First-principles data

Compound & Symmetry & Theory & Result \\
\hline
InGa2Ge & R-3m & DFT-r2SCAN & V$_{zz}$ at the In nucleus -2.18 ×10²¹ V/m²; asymmetry parameter η of the In EFG tensor 0.00; modulus of the indium nuclear quadrupole coupling e²Qq/h 40.7 MHz; highest NQR transition frequency for In 6.78 MHz; V$_{zz}$ at the Ga nucleus 0.81 ×10²¹ V/m²; asymmetry parameter η of the Ga EFG tensor 0.00 \\
GeB$_{2}$F$_{8}$ & C2, No. 5 & r2SCAN+rVV10 & V$_{zz}$ at the Ge nucleus -8.90 ×10²¹ V/m²; asymmetry parameter η of the Ge EFG tensor 0.13; modulus of the germanium nuclear quadrupole coupling e²Qq/h 42.2 MHz; highest NQR transition frequency for Ge 7.02 MHz; V$_{zz}$ at the B nucleus 0.96 ×10²¹ V/m²; asymmetry parameter η of the B EFG tensor 0.78 \\
Zr$_{2}$Ni$_{9}$In intermetallic & P4/mmm, No. 123 & DFT-r2SCAN & V$_{zz}$ at the Zr nucleus 0.96 ×10²¹ V/m²; asymmetry parameter η of the Zr EFG tensor 0.00; modulus of the zirconium nuclear quadrupole coupling e²Qq/h 4.10 MHz; highest NQR transition frequency for Zr 1.23 MHz; V$_{zz}$ at the In nucleus -0.15 ×10²¹ V/m²; asymmetry parameter η of the In EFG tensor 0.00 \\
AcMg$_{2}$Ag intermetallic & Cmcm, No. 63 & DFT-r2SCAN & V$_{zz}$ at the Ag nucleus 11.3 ×10²¹ V/m²; asymmetry parameter η of the Ag EFG tensor 0.11 \\
CdO$_{2}$Cl$_{2}$ & C2/m, No. 12 & r2SCAN+rVV10 & V$_{zz}$ at the Cd nucleus 1.86 ×10²¹ V/m²; asymmetry parameter η of the Cd EFG tensor 0.00; V$_{zz}$ at the Cl nucleus -3.04 ×10²¹ V/m²; asymmetry parameter η of the Cl EFG tensor 0.03; modulus of the chlorine nuclear quadrupole coupling e²Qq/h 6.01 MHz; highest NQR transition frequency for Cl 3.00 MHz \\
Mg$_{3}$Co$_{2}$Ga$_{3}$ intermetallic & Pnma, No. 62 & DFT-r2SCAN & V$_{zz}$ at the Co nucleus 3.40 ×10²¹ V/m²; asymmetry parameter η of the Co EFG tensor 0.35; modulus of the cobalt nuclear quadrupole coupling e²Qq/h 34.5 MHz; highest NQR transition frequency for Co 7.31 MHz \\
TiV2Ga & Cmcm & DFT-r2SCAN & V$_{zz}$ at the Ti nucleus 3.03 ×10²¹ V/m²; asymmetry parameter η of the Ti EFG tensor 0.36; modulus of the titanium nuclear quadrupole coupling e²Qq/h 18.1 MHz; highest NQR transition frequency for Ti 3.83 MHz; V$_{zz}$ at the Ga nucleus 7.39 ×10²¹ V/m²; asymmetry parameter η of the Ga EFG tensor 0.01 \\
URbI$_{2}$Br$_{8}$ & P$\bar{1}$, No. 2 & r2SCAN+rVV10 & V$_{zz}$ at the Rb nucleus 1.94 ×10²¹ V/m²; asymmetry parameter η of the Rb EFG tensor 0.34; modulus of the rubidium nuclear quadrupole coupling e²Qq/h 6.25 MHz; highest NQR transition frequency for Rb 3.18 MHz; V$_{zz}$ at the I nucleus 162 ×10²¹ V/m²; asymmetry parameter η of the I EFG tensor 0.06 \\
barium lanthanum copper oxide BaLa$_{2}$CuO$_{5}$ & I4cm, No. 108 & r2SCAN+U & V$_{zz}$ at the Ba nucleus -5.90 ×10²¹ V/m²; asymmetry parameter η of the Ba EFG tensor 0.00; modulus of the barium nuclear quadrupole coupling e²Qq/h 33.7 MHz; highest NQR transition frequency for Ba 16.8 MHz; V$_{zz}$ at the La nucleus 8.47 ×10²¹ V/m²; asymmetry parameter η of the La EFG tensor 0.26 \\
Ca3MgS4 & P4/mmm & DFT-r2SCAN & V$_{zz}$ at the Mg nucleus -0.82 ×10²¹ V/m²; asymmetry parameter η of the Mg EFG tensor 0.00; modulus of the magnesium nuclear quadrupole coupling e²Qq/h 3.95 MHz; highest NQR transition frequency for Mg 1.19 MHz \\
NiRhIr$_{6}$ intermetallic & P4/mmm, No. 123 & DFT-r2SCAN & V$_{zz}$ at the Ni nucleus -0.64 ×10²¹ V/m²; asymmetry parameter η of the Ni EFG tensor 0.00; modulus of the nickel nuclear quadrupole coupling e²Qq/h 2.51 MHz; highest NQR transition frequency for Ni 1.26 MHz; V$_{zz}$ at the Rh nucleus 0.64 ×10²¹ V/m²; asymmetry parameter η of the Rh EFG tensor 0.00 \\
HfZn2 & P-62m & DFT-r2SCAN & V$_{zz}$ at the Hf nucleus -25.6 ×10²¹ V/m²; asymmetry parameter η of the Hf EFG tensor 0.38; modulus of the hafnium nuclear quadrupole coupling e²Qq/h 2084 MHz; highest NQR transition frequency for Hf 440 MHz \\
Mn$_{2}$CoAl intermetallic & P4mm, No. 99 & DFT-r2SCAN & V$_{zz}$ at the Co nucleus 0.70 ×10²¹ V/m²; asymmetry parameter η of the Co EFG tensor 0.00; modulus of the cobalt nuclear quadrupole coupling e²Qq/h 7.06 MHz; highest NQR transition frequency for Co 1.51 MHz; V$_{zz}$ at the Al nucleus -0.29 ×10²¹ V/m²; asymmetry parameter η of the Al EFG tensor 0.00 \\
sodium nickel vanadium sulfide Na$_{2}$NiVS$_{4}$ & P$\bar{1}$, No. 2 & DFT-r2SCAN & V$_{zz}$ at the Ni nucleus -15.1 ×10²¹ V/m²; asymmetry parameter η of the Ni EFG tensor 0.29; modulus of the nickel nuclear quadrupole coupling e²Qq/h 59.1 MHz; highest NQR transition frequency for Ni 30.0 MHz; V$_{zz}$ at the V nucleus -3.07 ×10²¹ V/m²; asymmetry parameter η of the V EFG tensor 0.93 \\
potassium silver lanthanum bromide K$_{2}$AgLaBr$_{6}$ & P2$_{1}$/c, No. 14 & r2SCAN+rVV10 & V$_{zz}$ at the K nucleus -0.76 ×10²¹ V/m²; asymmetry parameter η of the K EFG tensor 0.46; modulus of the potassium nuclear quadrupole coupling e²Qq/h 1.11 MHz; highest NQR transition frequency for K 0.574 MHz; V$_{zz}$ at the Ag nucleus 1.40 ×10²¹ V/m²; asymmetry parameter η of the Ag EFG tensor 0.74 \\
MoRh$_{5}$Ga$_{4}$ intermetallic & P4/mmm, No. 123 & DFT-r2SCAN & V$_{zz}$ at the Mo nucleus 3.52 ×10²¹ V/m²; asymmetry parameter η of the Mo EFG tensor 0.00; modulus of the molybdenum nuclear quadrupole coupling e²Qq/h 1.87 MHz; highest NQR transition frequency for Mo 0.562 MHz \\
Cs4MnAs2S8 & P-1 & r2SCAN+rVV10 & V$_{zz}$ at the Mn nucleus 2.28 ×10²¹ V/m²; asymmetry parameter η of the Mn EFG tensor 0.37; modulus of the manganese nuclear quadrupole coupling e²Qq/h 18.2 MHz; highest NQR transition frequency for Mn 5.33 MHz \\
strontium actinium neptunium nitride SrAcNpN$_{4}$ & I4mm, No. 107 & DFT-r2SCAN & V$_{zz}$ at the Sr nucleus -4.36 ×10²¹ V/m²; asymmetry parameter η of the Sr EFG tensor 0.00; modulus of the strontium nuclear quadrupole coupling e²Qq/h 32.1 MHz; highest NQR transition frequency for Sr 5.36 MHz; V$_{zz}$ at the Ac nucleus -23.6 ×10²¹ V/m²; asymmetry parameter η of the Ac EFG tensor 0.00 \\
ZrTi$_{6}$Bi$_{6}$ intermetallic & P6/mmm, No. 191 & DFT-r2SCAN & V$_{zz}$ at the Zr nucleus -9.14 ×10²¹ V/m²; asymmetry parameter η of the Zr EFG tensor 0.00; modulus of the zirconium nuclear quadrupole coupling e²Qq/h 38.9 MHz; highest NQR transition frequency for Zr 11.7 MHz; V$_{zz}$ at the Ti nucleus -4.69 ×10²¹ V/m²; asymmetry parameter η of the Ti EFG tensor 0.88 \\
Mg$_{3}$Zr intermetallic & Pm$\bar{3}$m, No. 221 & DFT-r2SCAN & V$_{zz}$ at the Mg nucleus 1.21 ×10²¹ V/m²; asymmetry parameter η of the Mg EFG tensor 0.00; modulus of the magnesium nuclear quadrupole coupling e²Qq/h 5.82 MHz; highest NQR transition frequency for Mg 1.75 MHz; V$_{zz}$ at the Zr nucleus 0.00 ×10²¹ V/m² \\
strontium hydroxyfluoride & Pmn2$_{1}$, No. 31 & DFT-r2SCAN & V$_{zz}$ at the Sr nucleus 4.40 ×10²¹ V/m²; asymmetry parameter η of the Sr EFG tensor 0.81; modulus of the strontium nuclear quadrupole coupling e²Qq/h 32.4 MHz; highest NQR transition frequency for Sr 5.11 MHz; V$_{zz}$ at the O nucleus 12.3 ×10²¹ V/m²; asymmetry parameter η of the O EFG tensor 0.03 \\
cesium silver gold fluoride Cs$_{4}$AgAuF & P2$_{1}$/m, No. 11 & DFT-r2SCAN & V$_{zz}$ at the Ag nucleus 1.73 ×10²¹ V/m²; asymmetry parameter η of the Ag EFG tensor 0.32; V$_{zz}$ at the F nucleus 0.23 ×10²¹ V/m²; asymmetry parameter η of the F EFG tensor 0.33 \\
YAg$_{4}$Al$_{8}$ intermetallic & I4/mmm, No. 139 & DFT-r2SCAN & V$_{zz}$ at the Ag nucleus 1.78 ×10²¹ V/m²; asymmetry parameter η of the Ag EFG tensor 0.81 \\
SrAgAlSn2 & I-4m2 & DFT-r2SCAN & V$_{zz}$ at the Al nucleus -1.37 ×10²¹ V/m²; asymmetry parameter η of the Al EFG tensor 0.00; modulus of the aluminum nuclear quadrupole coupling e²Qq/h 4.85 MHz; highest NQR transition frequency for Al 1.45 MHz; V$_{zz}$ at the Sn nucleus 10.9 ×10²¹ V/m²; asymmetry parameter η of the Sn EFG tensor 0.89 \\